Compound, Space group, Method, Result
Au5AgSr6, "Cmmm, #65", r²SCAN, avg. Bader vol. (Sr) 19.8 Å^3; avg. Bader vol. (Ag) 33.6 Å^3; avg. Bader vol. (Au) 36.4 Å^3
TaPd2Cu2, C2/m, r²SCAN, avg. Bader vol. (Ta) 13.2 Å^3; avg. Bader vol. (Pd) 16.3 Å^3; avg. Bader vol. (Cu) 12.1 Å^3
TlNa3K2Br6, "C2/m, #12", r²SCAN+rVV10, avg. Bader vol. (K) 21.4 Å^3; avg. Bader vol. (Na) 9.9 Å^3; avg. Bader vol. (Tl) 32.1 Å^3; avg. Bader vol. (Br) 43.1 Å^3
Al5MgS8, "F-43m, #216", r²SCAN, avg. Bader vol. (Mg) 6.0 Å^3; avg. Bader vol. (Al) 5.2 Å^3; avg. Bader vol. (S) 28.2 Å^3
BaPbC2O6, "C2/c, #15", r²SCAN, avg. Bader vol. (Ba) 24.5 Å^3; avg. Bader vol. (Pb) 21.9 Å^3; avg. Bader vol. (C) 3.4 Å^3; avg. Bader vol. (O) 15.8 Å^3
C24H20Cd2Cl2N12O2, "P-1, #2", r²SCAN+rVV10, avg. Bader vol. (Cd) 15.9 Å^3; avg. Bader vol. (C) 10.1 Å^3; avg. Bader vol. (O) 22.7 Å^3; avg. Bader vol. (N) 14.2 Å^3; avg. Bader vol. (H) 5.4 Å^3; avg. Bader vol. (Cl) 35.5 Å^3
Sn3Zn4Ba2Ge, "P-4m2, #115", r²SCAN, avg. Bader vol. (Ba) 27.1 Å^3; avg. Bader vol. (Zn) 19.0 Å^3; avg. Bader vol. (Sn) 30.1 Å^3; avg. Bader vol. (Ge) 26.1 Å^3
Gd2CuGa3, P3m1, r²SCAN, avg. Bader vol. (Gd) 18.3 Å^3; avg. Bader vol. (Cu) 18.5 Å^3; avg. Bader vol. (Ga) 22.0 Å^3